Simulation summary

Co3Ag [P-6m2], (11-20) surface, 7.7 Å film by PBEsol → work function φ 4.36 eV
Au3GeSb [P-1], (010) surface, 18.7 Å film by HSE06 → work function φ 4.74 eV
Fe<sub>7</sub>Si [I4/mmm], (100) face, 5.9 Å film by HISS (remark: doubtful: the cells may be in different spin or electronic states, so their differences needn't come from the stated change) → work function φ 4.58 eV
Mo<sub>2</sub>VTi<sub>2</sub> [R-3m], (0001) face, 4.5 Å film by GAM → work function φ 3.39 eV
Sr4Cu2Al3 [C2/m], (110) surface, 15.5 Å film by PBEsol → work function φ 2.65 eV
CuNiZr<sub>2</sub> [P2<sub>1</sub>/m], (010) face, 6.2 Å film by r²SCAN+rVV10 → work function φ 3.86 eV
Pd4Te [P-421c], (110) surface, 11.4 Å film by HSE06 → work function φ 4.75 eV
Au<sub>6</sub>Ba<sub>2</sub>Ge<sub>3</sub> [P-62m], (10-10) face, 20.5 Å film by r2SCAN → work function φ 3.13 eV
Au2Ag3Zn6 [C2/m], (100) surface, 6.2 Å film by HSE06 → work function φ 4.25 eV
Cu<sub>2</sub>RhMg<sub>3</sub> [P4/mmm], (110) face, 6.6 Å film by HSE06 (remark: doubtful) → work function φ 4.00 eV
LiP [P21/c], (010) surface, 9.8 Å film by PBEsol → work function φ 4.28 eV
CrRaS<sub>2</sub> [P4/nmm], (100) face, 9.2 Å film by optPBE-vdW → work function φ 3.33 eV
VTe<sub>4</sub> [P4/nbm], 2D slab, 1 layer by HSE06+D3(BJ) → work function φ 5.17 eV
AgAuTa [P4/nmm], (110) face, 4.0 Å film by HSE06 → work function φ 4.25 eV
Pd<sub>2</sub>Nb<sub>3</sub> [I4/mmm], (101) face, 8.3 Å film by HISS → work function φ 4.18 eV
Ag<sub>4</sub>Pd<sub>5</sub> [I4/mmm], (100) face, 16.8 Å film by r2SCAN → work function φ 4.46 eV
AgAuTiMg [F-43m], (110) face, 6.8 Å film by r2SCAN → work function φ 4.08 eV
Ni<sub>2</sub>SeTe<sub>2</sub> [P-1], (010) face, 10.6 Å film by BLYP → work function φ 4.55 eV
LaAg3Zn2 [P63/mmc], (10-10) surface, 7.9 Å film by r2SCAN (remark: doubtful: the cells may differ in a second way, such as a distortion that only some of them made, so their differences needn't come from the stated change) → work function φ 4.16 eV
Au<sub>3</sub>SbBi<sub>2</sub> [Cmcm], (100) face, 13.6 Å film by AM05 → work function φ 4.04 eV
MoTi<sub>3</sub>C<sub>4</sub> [R-3m], (11-20) face, 7.6 Å film by r²SCAN+rVV10 → work function φ 4.08 eV
GaMg<sub>2</sub> [R32], (10-10) face, 7.7 Å film by HSE06 → work function φ 3.39 eV
Y<sub>4</sub>C<sub>2</sub>Te [R-3m], (11-20) face, 7.4 Å film by PBEsol → work function φ 2.93 eV
ytterbium trialuminide, (311) thin film, about 8 Å thick, with Ga for the outermost Al by r2SCAN → work function φ 3.41 eV
Pd<sub>3</sub>Ca<sub>2</sub>Sb<sub>2</sub> [C2/m], (100) face, 9.9 Å film by r²SCAN+SOC → work function φ 3.65 eV
Pt<sub>2</sub>SnTaSe<sub>8</sub> [Pm], 2D slab, 1 layer by HSE06+D3(BJ) → work function φ 5.07 eV
Zr<sub>3</sub>C<sub>2</sub>N, (10-10) thin film, about 8 Å thick ({211} on the underlying cubic axes), with Si for the outermost C by WC → work function φ 4.34 eV
CoSb<sub>2</sub>O<sub>3</sub>Br<sub>2</sub>, Pb atom occupying a Sb lattice site in a sheet, 25% Pb by PBEsol (remark: not the ground state; doubtful) → work function φ 5.34 eV
hcp elemental tin, (0001) face, 21.3 Å film by HSE12 → work function φ 3.94 eV; vs experiment: Sn (β, I41/amd): work function = 4.39 eV (photoelectric threshold)
NiPtRu<sub>2</sub> [R3m], (11-20) face, 6.7 Å film by SOGGA → work function φ 4.68 eV
Pt<sub>7</sub>MnSi<sub>2</sub> [I4/mmm], (100) face, 7.9 Å film by HSE06 (remark: not the ground state) → work function φ 5.05 eV
Co<sub>3</sub>Si, (100) thin film, about 8 Å thick, with Fe for the outermost Co by PBEsol (remark: doubtful: the cells may differ in a second way, such as a distortion that only some of them made, so their differences needn't come from the stated change) → work function φ 4.88 eV